crystal & space group & system & theory & remark & energy relative to the C2/m order with 67% unlike pairs [meV/atom] \\
\hline
monoclinic Sn$_{2}$TiIn$_{3}$O$_{6}$ & C2/m, monoclinic & C2/m ordering, 56% unlike pairs & hybrid DFT (HSE06) & doubtful: it includes the strain energy of another functional's geometry & -15.80 \\